{"compound": "amorphous InGaZnO4 (cooled at 270 K/ps)", "system": "In atom (bonded to 4 O; to 5 O without the defect; 2.22 Å from the defect) at an O vacancy holding one H (charge +1; as H on metal; the missing O was bonded to 1 In, 1 Ga and 2 Zn; nearest metals Ga at 1.9 Å, In at 2.2 Å, Zn at 2.3 Å, Zn at 2.5 Å and Zn at 3.6 Å)", "method": "r²SCAN", "remark": "not checked against measurements; a learned potential made the glass; includes a lasting rearrangement of the glass; without the cell's charged background, about 0.2 eV higher per unit of positive charge; with the core hole its sign may differ", "initial-state In 1s binding-energy shift (relative to its element's mean in the defect-free film) [eV]": 0.58, "initial-state In 1s binding-energy shift (relative to the same atom without the defect) [eV]": 0.43}
{"compound": "methylated amorphous SiO2 as a model for SiOCH, with 2.8 Si–CH3 nm⁻² and 1.4 OH nm⁻²", "system": "bis(cyclopentadienyl)ruthenium adsorbed on a full inhibitor layer of butylphosphonic acid (bound by BuPO3H2 + OH* → PC4H10O3* + H2O; 0.7 per nm²), 1.45 nm² slab cell, gas phase at 10 Pa", "method": "transition-state theory on r²SCAN+rVV10", "remark": "not checked against measurements; one patch of a glass that a learned potential made; the slab may have a lower form; with estimated vibrations", "log10 of the equilibrium fractional coverage by the intact molecule, ignoring reactions (250 °C)": -5.8}